Crystal, Symmetry, System, Theory, Remark, Result
rhombohedral Ba₃ZnO₄, R3̄c, "neutral vacancy on the Ba sublattice (V_Ba), vs. pure elements, 32 atoms/cell", PET-OMat-S (machine-learned potential), -, ΔEf 6.20 eV
tetragonal Hf₄IrAs, P4/mcc, -, PET-OMat-S (machine-learned potential), without LO-TO splitting, highest Γ-point phonon frequency 226 cm^-1
monoclinic ordered Sn₀.₅Si₁.₅GeC, C2, -, DFT-HSE06, -, theoretical largest gap near EF 0.849 eV; theoretical electronic gap between occupied and empty levels 0.849 eV
Ti2N2O, Cmc21, "(010) surface, 12.0 Å film", DFT-r2SCAN, -, theoretical Eg 2.40 eV
tetragonal ordered Zr₃.₅Ti₀.₅CoAg₃, I4mm, -, DFT-r2SCAN, "doubtful: the cells may be in different spin or electronic states, so their differences needn't come from the stated change", total magnetic moment per atom 0.10 Bohr magnetons per atom
Mg2Ga10B3N3P12, P1, close pair, DFT-r2SCAN, doubtful, total spin moment ms of the cell 0.284 μ_B; maximum site-projected spin moment 0.058 μ_B
tetragonal CoPtCu₂, I4/mmm, -, PBEsol+SOC, -, total magnetic moment per atom 0.52 Bohr magnetons per atom
rhombohedral Ba₂LaRuO₆, R3̄, "Ta at the Ba position (Ta_Ba), 1 of 6 replaced", B3LYP, doubtful, theoretical largest gap near EF 1.313 eV; theoretical electronic gap between occupied and empty levels 0.000 eV
triclinic MgZr₆N, P1̄, "neutral native Zr interstitial (Zrᵢ), simulation box of 24 atoms", MS-PBEl, -, density of states within about 0.4 eV of the Fermi energy 0.942 states/eV per atom
monoclinic NbMo₅, C2/m, "(010) slab, 8.9 Å thick layer", DFT-HSE06, doubtful, density of states within about 0.2 eV of the Fermi energy 0.531 states/eV per atom
cubic Gd₃Cu₃Sb₄, I4̄3d, "Sn at the Sb position (Sn_Sb), 1 of 16 replaced", DFT-r2SCAN, -, theoretical electronic gap between occupied and empty levels 0.000 eV
monoclinic LuBiO₄, C2/c, "(010) slab, 10.9 Å thick layer", DFT-r2SCAN, -, surface energy per unit area 1.44 J/m2